Formula & Space group & Case & Method & Remark & Maximum local spin moment [μB] \\
\hline
Cd8Zn8SeO15 & #160 & - & PBEsol & - & 0.025 \\
HfSiO4 & #141 & tungsten at the silicon position (WSi), 1 in 8 & r2SCAN & doubtful: two programs disagree under PBEsol & 0.833 \\
BaOsF6 & R-3m & (11-20) surface, 7.5 Å film & HISS & - & 1.252 \\
LiCaCoH6 & - & (110) film, about 9 Å thick, with Cl for the outermost H & HSE06 & doubtful & 0.765 \\
RbH4VO2F4 & #15 & - & r2SCAN-L & - & 1.842 \\
rubidium chromium iodide RbCrI3 & #12 & (100)-oriented surface, 20.4 Å film & r2SCAN & - & 3.854 \\
barium calcium ruthenium oxide Ba3CaRu2O9 & #164 & - & r2SCAN & doubtful & 1.677 \\
vanadium bismuth oxide VBiO3 & #62 & (100)-oriented surface, 11.2 Å film & r2SCAN+rVV10 & - & 1.643 \\
FePdNi intermetallic & #107 & (100)-oriented surface, 3.9 Å film & HSE06 & doubtful: the result may have an error that comes from the set-up or the analysis & 3.568 \\
palladium chromium oxide PdCrO4 & #109 & - & HISS & - & 1.838 \\
FeSb2O6(100) surface & #136 & 7.0 Å film & r2SCAN & doubtful: the result may have an error that comes from the set-up or the analysis & 3.764 \\
lanarkite-type Pb2MoO5 & - & fluorine at the oxygen position (FO) (site 3 of 4), 1 in 20 & r2SCAN & doubtful: two programs disagree under PBEsol & 0.385 \\
CuCo2As2O8 & #2 & antimony at the arsenic position (SbAs), 1 in 8 & r2SCAN & - & 2.645 \\
copper cobalt bromide Cu2CoBr4 & #121 & (101)-oriented surface, 4.9 Å film & r2SCAN & - & 2.482 \\
α-cristobalite SiO2 & #92 & iridium at the silicon position (IrSi), 1 in 8 & HSE06 & doubtful & 1.505 \\
LiLa2ReO6 & P21/c & - & r2SCAN+D3(BJ) & - & 1.032 \\